Crystal  Space group  Case  Theory  Result
Ta7Ba2O8S2  I4/mmm  -  r²SCAN  average surface energy γ_avg of the Wulff particle 0.60 J/m^2; Wulff area ratio A_{hkl}/A_total for the dominant form 71 %; particle flatness (Wulff model) 4.8; elongation of the equilibrium morphology 1; sphericity of the equilibrium crystal shape 0.61; formation energy of a 5 nm nanoparticle -2.265 eV/atom
Gd3GeO5N  Cmc21  (221) surface  r²SCAN  surface energy 1.2 J/m^2